Calculated properties

the ordered ScP0.5As0.5 (11-20) surface (#194) (film 3.8 angstroms in thickness) was studied in DFT (PBEsol), where its theoretical minimum direct band gap equals 0.943 eV.
The Ca_Mg defect (next to 8 Pt and 4 Zn) in ordered Mg0.75Zn0.25Pt (#12) (on 1 of 12 sublattice sites) was studied in r2SCAN meta-GGA, where its near-Fermi-level density of states (DOS, window half-width ≈ 0.4 eV) equals 0.237 states/eV per atom.
Within rVV10, a two-dimensional (2D) nanosheet of Sn2TaS4Se2 (#12) (2L) (remark: doubtful: the cells may differ in a second way, such as a distortion that only some of them made, so their differences needn't come from the stated change) is found to have an electron work function of 5.6 eV.
Within r2SCAN meta-GGA, the Sc6Sb5Te (010) surface (#12) (film 18.5 angstroms in thickness) is found to have an average nearest-neighbour interatomic distance of 2.891 Å, a height difference between the highest and lowest nuclei in the film of 16.99 Å and a minimum atomic pair distance r_min of 2.798 Å.
Within DFT (PBEsol), the neutral V_H defect in dittmarite-type KH2CoPO5 (40 atoms/cell) is found to have a net magnetic moment of the simulation cell (spin only) of 13 Bohr magnetons and a highest spin magnetic moment among all atomic sites of 2.649 Bohr magnetons.
A (001) surface slab of AgBS2 (approximately 9 Å thick, indexed in the ordered unit cell, with Te on the outermost S sites) was studied in HSE12, where its electron affinity χ equals 3.7 eV.
Within DFT-LDA, the AgMg2BaSi (100) surface (#107) (film 4.5 angstroms in thickness) is found to have a near-Fermi-level density of states (DOS, window half-width ≈ 0.2 eV) of 0.507 states/eV per atom.
Within HSE06 hybrid DFT, the neutral Se_S defect (site 1 of 2) in Cd5S2SeTe2 (#8) (30 atoms/cell) is found to have a mean radial shift ⟨Δr⟩ of the defect's first neighbours (negative if inward) of 0.086 Å and a largest displacement of a host atom of 0.090 Å.